Crystal; Symmetry; System; Method; Remark; Result
tetragonal TaY4N5; No. 79; (110) face, outermost layer N, subsurface Y; r²SCAN; -; vacuum work function 2.01 eV
cubic InN; -; H in an interstitial position; HSE06; -; "trap level E_t − E_v (+1/0) 0.47 eV; trap depth E_c − E_t (+1/0) 0.00 eV"
Ge3SeS2; P21/m; Se on S's site, site 2e at 0.73 0.25 0.95, in the growth that favours it most; r2SCAN+rVV10 with HSE06 band edges; -; defect formation energy at mid-gap -0.02 eV
4H-SiC; No. 186; migration of the N(Si)–V(Si) pair, singly positive; r²SCAN; "In r2SCAN a form with the empty site further from the guest, or the host further rearranged, lies up to 0.9 eV below the lowest compact form; In r2SCAN the search met a form with two or more host atoms on other elements' sites, 7.3 eV under the path's top; The program warned of excitonic_instability at the lowest form or on the highest hop, so an electronic state may not be the lowest; At the highest saddle the closed shell isn't the lowest electronic state"; "migration energy for two-dimensional diffusion in the (0 0 1) plane 6.52 eV; peak energy of the highest guest-atom jump 6.22 eV; E_m (3D, upper bound) 7.10 eV"
rutile GeO2; No. 136; Si-N pair (Si(Ge)–N(O)); HSE06; -; "total magnetic moment in charge state 0 1 μB; total magnetic moment in charge state -1 0 μB"
tetragonal TiHfO4; No. 119; (001) face, outermost layer O, subsurface Hf and, on the other side, outermost layer O, subsurface Ti; r²SCAN; -; "surface energy averaged over both terminations 1.24 J/m2; E − E_VBM of occupied surface states 0.31 eV; isotropic part of the mean tensile surface stress 2.7 N/m"
triclinic GaPSeS3; No. 1; Se self-interstitial, under the most favorable growth conditions for the defect; r2SCAN with HSE06 band edges; further charges may be stable; "formation energy at the VBM for charge state +2 0.07 eV; formation energy at the VBM for charge state +1 0.84 eV; formation energy at the VBM for charge state 0 1.27 eV; formation energy at the VBM for charge state -1 4.25 eV; formation energy at the VBM for charge state -2 7.15 eV"
tetragonal zircon VBiO4; No. 141; O-site vacancy; r2SCAN with HSE06 band edges; further charges may be stable; "trap level E_t − E_v (+2/+1) 2.69 eV; trap depth E_c − E_t (+2/+1) 1.06 eV; trap level E_t − E_v (+1/0) 3.11 eV; trap depth E_c − E_t (+1/0) 0.63 eV"
cubic IrSr2; No. 225; (111) face, outermost layer Sr, subsurface Ir; r²SCAN; -; mean in-plane tensile surface stress 1.9 N/m
monoclinic W2LaRbO8; No. 12; -; r2SCAN with HSE06 band edges; only lower bounds; "p-type limit of E_F − E_V 1.75 eV; n-type Fermi-level limit below the conduction band edge 0.45 eV"
tetragonal Sn2NiMgLa; No. 129; (001) face, outermost layer 2 Mg, subsurface Sn; r²SCAN; -; vacuum work function 3.79 eV
rhombohedral LiAsF6; No. 148; F self-interstitial, under the most favorable growth conditions for the defect; r2SCAN with HSE06 band edges; -; "formation energy at the VBM for charge state +1 0.92 eV; formation energy at the VBM for charge state 0 2.48 eV; formation energy at the VBM for charge state -1 7.31 eV"
tetragonal GeS2; No. 137; -; r2SCAN+rVV10; -; "exfoliation energy 17.6 meV/Å²; layer exfoliation energy (ΔE_exf) 71 meV atom⁻¹; depth of the monolayer valence band maximum below the vacuum level 5.91 eV; electron affinity of the monolayer 4.02 eV"
BaZn(CO3)F2; P63/m; Al on Zn's site; r2SCAN with HSE06 band edges; -; "0–0 transition energy for hole capture starting from charge state 0 6.06 eV; Franck–Condon shift for hole capture at charge 0 2.58 eV; mean phonon energy E_ph for capture of a hole by the 0 charge state 95 meV; Huang–Rhys factor (lower bound) for hole capture in the 0 charge state 27.2; classical barrier height E_b for nonradiative h⁺ capture at q = 0 1.17 eV; PL band maximum ħω_max for radiative capture of a VBM hole in charge state 0 3.48 eV"
orthorhombic In3Au3Sr; No. 59; (121) face, outermost layer In, subsurface 2 Au; r²SCAN; -; vacuum work function 3.88 eV
orthorhombic HfO2; No. 29; H-Zr pair (H(i)–Zr(Hf)); r²SCAN; -; trap level E_t − E_v (+1/-1) 3.20 eV